GaNiSr$_{2}$ (Amm2) by r2SCAN meta-GGA => net spin moment 0.00 Bohr magnetons per atom